Simulation summary

bare (111)-oriented copper surface, surface Cu atom (bonded to 9 Cu, and to Sn of the adsorbate; 0.1 Å below the adsorbate-free surface's top heavy atom) beside reacted SnBr4 (split into Br2Sn (on Cu) and 2 × Br (on Cu)), θ = 1.14 nm⁻²; r²SCAN on r²SCAN+rVV10 geometries (remark: other products may be lower); ground-state QTAIM charge of Cu: -0.13 e; Bader charge on Cu in the core-hole state, including the charge of the hole: 0.37 e
Cu atom inserted into amorphous Al₂SiO₅, charge state +1, ground-state site in each structural model, averaged over models; r2SCAN (remark: a learned potential made the glass); electrons lost by Cu according to Bader charge analysis: 0.71 e; total spin moment of the cell: 0 μ_B
Nb (space group Im3̄m), Cuᵢ; r2SCAN; QTAIM atomic charge q(Cu): -1.10 e; Cu magnetic moment: 0.0 μ_B; relaxation volume ΔV_rel: 19.3 Å³; d_min(Cu-Nb): 2.27 Å
Cu atom inserted into amorphous WO₃, charge state +2, ground-state site in each structural model, averaged over models; r2SCAN (remark: a learned potential made the glass); electrons lost by Cu according to Bader charge analysis: 1.36 e; total spin moment of the cell: 1 μ_B
cuprite (Cu₂O), Na_Cu, charge 0, atom: Cu with 2 O at 1.83 to 1.84 Å, 3.1 Å from the defect; r2SCAN; Cu Bader charge q (ground state): 0.54 e; shift in the QTAIM atomic charge of Cu from its value in the defect-free crystal: -0.01 e
MoC (space group P-6m2), Cu migration by the interstitial mechanism; r2SCAN; net Bader charge of the Cu atom in the transition state: -0.07 e; transition-state copper magnetic moment: 0.0 μ_B; saddle-point relaxation volume: 14.0 Å³; shortest Cu–C separation in the transition-state geometry: 1.98 Å; shortest Cu–Mo separation in the transition-state geometry: 2.24 Å
Ru (space group P6₃/mmc), Cu_Ru; r2SCAN; QTAIM atomic charge q(Cu): 0.08 e; Cu magnetic moment: 0.0 μ_B; relaxation volume ΔV_rel: -1.3 Å³; d_min(Cu-Ru): 2.65 Å
an extra Cu atom in amorphous TiN, relaxed from the largest voids, mean over sites; r2SCAN (remark: a learned potential made the glass); Bader effective charge of Cu at the easiest hop's saddle, positive for electron loss: 0.39 e; Bader volume of Cu at the saddle point of the lowest-barrier hop: 11.8 Å³; magnetic moment of Cu at the saddle point of the lowest-barrier hop: 0.0 μ_B; d_min(Cu–X), X = any atom, at the lowest-energy-barrier saddle point: 1.91 Å
HfC (space group Fm3̄m), Cu_Hf; r2SCAN; QTAIM atomic charge q(Cu): 0.73 e; Cu magnetic moment: 0.4 μ_B; relaxation volume ΔV_rel: -2.6 Å³; d_min(Cu-C): 2.35 Å
TiB₂ (space group P6/mmm), vacancy-mediated migration of Cu, occupying the Ti lattice site, associated with a missing Ti atom; r2SCAN; net Bader charge of the Cu atom in the transition state: 0.29 e; transition-state copper magnetic moment: 0.0 μ_B; saddle-point relaxation volume: 4.6 Å³; shortest Cu–B separation in the transition-state geometry: 2.12 Å; shortest Cu–Ti separation in the transition-state geometry: 2.57 Å
Mo (space group Im3̄m), Cu substituting for Mo at the unstable stacking fault for 1/2[111̄] slip on (112); r2SCAN; QTAIM charge of Cu in the site adjacent to the fault plane: -0.46 e; distance between copper and its closest atom, for Cu on the site nearest the fault plane: 2.624 Å; Bader charge of Cu far from the fault: -0.36 e; nearest-neighbor distance of Cu far from the fault: 2.743 Å; relaxation volume far from the fault: -3.0 Å³
an extra Cu atom in amorphous SiO2 of low density, charge 0, mean over cells; r2SCAN (remark: the glass is a bond-switching model); Bader charge of copper (Cu) at the saddle point of the diffusion hop: 0.15 e; saddle-point net spin moment for migration: 1 μ_B; closest-atom distance from Cu in the transition-state configuration for migration: 2.38 Å; network deformation energy of the glass in the activated state of the diffusion hop: 1.36 eV